First-principles data

With DFT-r2SCAN, we obtain for LiMg22Tb6 (No. 225) a ρ of 3.49 g/cm³ and a DOS at the Fermi level of 0.574 per eV per atom.
Calculations on tetragonal BaNi2P4 with DFT-r2SCAN yield a ρ of 5.12 g/cm³, an energy relative to competing phases of -13 meV per atom, an E_coh of 4.31 eV atom⁻¹ and a DOS at the Fermi level of 0.37 per eV per atom.
With DFT-r2SCAN, we obtain for AlCo8Ga3Ta4 (No. 221) a ρ of 11.49 g/cm³, an energy relative to competing phases of 0 meV per atom, an E_coh of 5.51 eV atom⁻¹ and a DOS at the Fermi level of 0.18 per eV per atom.
Experimentally, LiSrGaN2 (monoclinic) has a density of 4.914 g/cm³ (173 K, calculated from X-ray cell). With DFT-r2SCAN, we obtain for LiSrGaN2 (P21/c) a ρ of 4.88 g/cm³, an energy relative to competing phases of 10 meV per atom and an E_coh of 3.89 eV atom⁻¹.
With r2SCAN+rVV10, we obtain for Cs2O25S8 (No. 2) a ρ of 2.80 g/cm³, an energy relative to competing phases of 16 meV per atom and an E_coh of 4.17 eV atom⁻¹.
With r2SCAN+U, we obtain for As2O7W (No. 5) a ρ of 5.06 g/cm³ and an energy relative to competing phases of 85 meV per atom.
Calculations on AgAlMgTe4Zn (No. 82) with r2SCAN+rVV10 yield a ρ of 5.01 g/cm³, an energy relative to competing phases of 7 meV per atom and an E_coh of 3.14 eV atom⁻¹.
Calculations on Al4CdP4Se (No. 160) with DFT-r2SCAN yield a ρ of 3.22 g/cm³, an energy relative to competing phases of 32 meV per atom and an E_coh of 3.87 eV atom⁻¹.
Calculations on CaCs4I6 (No. 167) with r2SCAN+rVV10 yield a ρ of 4.06 g/cm³, an energy relative to competing phases of 4 meV per atom and an E_coh of 3.10 eV atom⁻¹.
With DFT-r2SCAN, we obtain for SiV2W (No. 131) a ρ of 9.63 g/cm³, an energy relative to competing phases of 28 meV per atom, an E_coh of 5.91 eV atom⁻¹ and a DOS at the Fermi level of 0.43 per eV per atom.
With DFT-r2SCAN, we obtain for C16K7MoNa8 (No. 6) a ρ of 2.01 g/cm³ and an E_coh of 4.21 eV atom⁻¹.
Calculations on NpO4Tl2 (No. 139) with DFT-r2SCAN yield a ρ of 9.04 g/cm³, an energy relative to competing phases of -7 meV per atom and an E_coh of 4.97 eV atom⁻¹.
Calculations on As10In4Pr13 (No. 71) with r2SCAN+rVV10 yield a ρ of 6.56 g/cm³, an energy relative to competing phases of 25 meV per atom and a DOS at the Fermi level of 0.28 per eV per atom.
Calculations on BaHf2O6Pb (No. 225) with DFT-r2SCAN yield a ρ of 9.24 g/cm³ and an E_coh of 6.67 eV atom⁻¹.
Calculations on Na2SSe3SiZn (No. 115) with r2SCAN+rVV10 yield a ρ of 3.95 g/cm³, an energy relative to competing phases of 38 meV per atom and an E_coh of 3.46 eV atom⁻¹.
With DFT-r2SCAN, we obtain for CuSn2(AsO4)3 (Cc) a ρ of 4.53 g/cm³, an energy relative to competing phases of 55 meV per atom and an E_coh of 4.32 eV atom⁻¹.
Calculations on As6BaLa7SSe (No. 47) with r2SCAN+rVV10 yield a ρ of 5.86 g/cm³, an energy relative to competing phases of 31 meV per atom, an E_coh of 5.47 eV atom⁻¹ and a DOS at the Fermi level of 0.18 per eV per atom.
With DFT-r2SCAN, we obtain for CoCuO2 (No. 12) a ρ of 6.56 g/cm³, an energy relative to competing phases of 202 meV per atom and an E_coh of 4.48 eV atom⁻¹.
With DFT-r2SCAN, we obtain for CHfN3Ti3 (No. 160) a ρ of 7.64 g/cm³, an energy relative to competing phases of 55 meV per atom, an E_coh of 7.00 eV atom⁻¹ and a DOS at the Fermi level of 0.34 per eV per atom.
With r2SCAN+rVV10, we obtain for AsBa4Mg3O (No. 140) a ρ of 3.87 g/cm³, an energy relative to competing phases of 154 meV per atom, an E_coh of 3.19 eV atom⁻¹ and a DOS at the Fermi level of 0.49 per eV per atom.
Calculations on Be4CoFe (No. 216) with DFT-r2SCAN yield a ρ of 4.86 g/cm³, an energy relative to competing phases of 2 meV per atom, an E_coh of 4.32 eV atom⁻¹ and a DOS at the Fermi level of 0.35 per eV per atom.
With DFT-r2SCAN, we obtain for ScNbN (P4/nmm) a ρ of 6.05 g/cm³, an energy relative to competing phases of 105 meV per atom, an E_coh of 6.43 eV atom⁻¹ and a DOS at the Fermi level of 0.67 per eV per atom.
Calculations on FNZr (No. 14) with r2SCAN+rVV10 yield a ρ of 5.47 g/cm³, an energy relative to competing phases of -89 meV per atom and an E_coh of 6.78 eV atom⁻¹.
Calculations on KO24Sc2Si8V4 (No. 12) with DFT-r2SCAN yield a ρ of 3.28 g/cm³, an E_coh of 6.34 eV atom⁻¹ and a DOS at the Fermi level of 0.232 per eV per atom.
Calculations on As3BiGa6Ge2 (No. 8) with DFT-r2SCAN yield a ρ of 5.71 g/cm³, an energy relative to competing phases of 89 meV per atom, an E_coh of 3.12 eV atom⁻¹ and a DOS at the Fermi level of 0.25 per eV per atom.
Experimentally, Bi12O20Si (I23) has a density of 9.2 g/cm³ (sillenite). Calculations on Bi12O20Si (No. 197) with DFT-r2SCAN yield a ρ of 9.08 g/cm³, an energy relative to competing phases of -13 meV per atom and an E_coh of 4.16 eV atom⁻¹.
Experiment gives YVO4 (wakefieldite, I41/amd) a density of 4.21 g/cm³ (synthetic). Calculations on scheelite-type YVO4 (I41/a) with DFT-PBEsol yield a ρ of 4.86 g/cm³ and an energy relative to competing phases of 26 meV per atom.
With DFT-r2SCAN, we obtain for MgO40Sc4Ta4Ti8Zn7 (No. 3) a ρ of 5.18 g/cm³, an energy relative to competing phases of 41 meV per atom and an E_coh of 6.27 eV atom⁻¹.
Calculations on Zr3Te2 (I4/mmm) with DFT (LDA) yield a ρ of 7.40 g/cm³, an energy relative to competing phases of 88 meV per atom and a DOS at the Fermi level of 0.59 per eV per atom.
With DFT-r2SCAN, we obtain for V5B12 (C2/m) a ρ of 4.91 g/cm³, an E_coh of 6.39 eV atom⁻¹ and a DOS at the Fermi level of 0.385 per eV per atom.
With DFT-r2SCAN, we obtain for N3UY2 (No. 71) a ρ of 8.64 g/cm³, an energy relative to competing phases of 13 meV per atom, an E_coh of 6.50 eV atom⁻¹ and a DOS at the Fermi level of 0.32 per eV per atom.
With DFT-r2SCAN, we obtain for Co2SiTi (No. 225) a ρ of 6.90 g/cm³, an energy relative to competing phases of -98 meV per atom, an E_coh of 5.39 eV atom⁻¹ and a DOS at the Fermi level of 0.20 per eV per atom.